1. Hf-Ag-Zn compound HfAg4Zn5 (space group P4/mmm): r²SCAN 400–700 nm absorption cross section per volume of a sphere in water in the small-particle limit 23 μm²/μm³, 700–1350 nm absorption cross section per volume of a sphere in water in the small-particle limit 2.0 μm²/μm³
2. Zr-Cu compound ZrCu5 (space group F-43m): r²SCAN 400–700 nm absorption cross section per volume of a sphere in water in the small-particle limit 16 μm²/μm³, 700–1350 nm absorption cross section per volume of a sphere in water in the small-particle limit 4.2 μm²/μm³
3. La-Au-Ga compound La2AuGa3 (space group Pmm2): r²SCAN 400–700 nm absorption cross section per volume of a sphere in water in the small-particle limit 19 μm²/μm³, 700–1350 nm absorption cross section per volume of a sphere in water in the small-particle limit 7.9 μm²/μm³
4. Zr-Au-In compound Zr12AuIn3 (space group P4/mmm): r²SCAN 400–700 nm absorption cross section per volume of a sphere in water in the small-particle limit 17 μm²/μm³, 700–1350 nm absorption cross section per volume of a sphere in water in the small-particle limit 4.1 μm²/μm³
5. iridium indium boride (Ir2InB) (space group Imm2): r²SCAN 400–700 nm absorption cross section per volume of a sphere in water in the small-particle limit 14 μm²/μm³, 700–1350 nm absorption cross section per volume of a sphere in water in the small-particle limit 5.5 μm²/μm³
6. La2CdSi2 (space group P4/mbm): r²SCAN 400–700 nm absorption cross section per volume of a sphere in water in the small-particle limit 14 μm²/μm³, 700–1350 nm absorption cross section per volume of a sphere in water in the small-particle limit 4.0 μm²/μm³
7. Ti3Rh4In (space group R-3m): r²SCAN 400–700 nm absorption cross section per volume of a sphere in water in the small-particle limit 8.8 μm²/μm³, 700–1350 nm absorption cross section per volume of a sphere in water in the small-particle limit 5.3 μm²/μm³
8. yttrium platinum silicide (Y2Pt12Si7) (space group P-3): r²SCAN 400–700 nm absorption cross section per volume of a sphere in water in the small-particle limit 16 μm²/μm³, 700–1350 nm absorption cross section per volume of a sphere in water in the small-particle limit 5.0 μm²/μm³
9. W-Pd-Pt compound W2Pd3Pt (space group Pmm2): r²SCAN 400–700 nm absorption cross section per volume of a sphere in water in the small-particle limit 8.9 μm²/μm³, 700–1350 nm absorption cross section per volume of a sphere in water in the small-particle limit 3.4 μm²/μm³
10. calcium platinum antimonide (Ca2Pt3Sb) (space group R-3m): r²SCAN 400–700 nm absorption cross section per volume of a sphere in water in the small-particle limit 25 μm²/μm³, 700–1350 nm absorption cross section per volume of a sphere in water in the small-particle limit 5.0 μm²/μm³
11. B2Ru5SiW2 (space group P4/mbm): r²SCAN 400–700 nm absorption cross section per volume of a sphere in water in the small-particle limit 8.4 μm²/μm³, 700–1350 nm absorption cross section per volume of a sphere in water in the small-particle limit 3.0 μm²/μm³
12. Pd-Au-Bi compound Pd3Au2Bi (space group P-3m1): r²SCAN 400–700 nm absorption cross section per volume of a sphere in water in the small-particle limit 17 μm²/μm³, 700–1350 nm absorption cross section per volume of a sphere in water in the small-particle limit 6.2 μm²/μm³